Q: What does r2SCAN give for orthorhombic WAl2 (space group Cmcm) (at 1.5 GPa)?
A: The longest distance from W to its first shell of neighbours is 3.111 Å and the change in volume is -0.865 %.

Q: What does r2SCAN+D3(BJ) give for Ti2WMoS2Se6 (space group Pmm2) (-1% biaxial strain in the (010) plane)?
A: The longest distance from W to its first shell of neighbours is 2.523 Å and the strain normal to the (010) plane is 0.512 %.